Ce₂Ir₂Mn [C2/m, #12] was studied in PET-OMat-S (machine-learned potential), where its G_Hill equals 12.22 GPa, its Young's modulus (Voigt–Reuss–Hill average) equals 35.23 GPa, its maximum zone-centre vibrational frequency of the computational cell equals 231.2 cm^-1, its Hill-averaged Poisson ratio equals 0.442, its longitudinal acoustic velocity (polycrystalline average) equals 3.177 km/s and its transverse acoustic velocity v_T in polycrystalline form equals 1.027 km/s.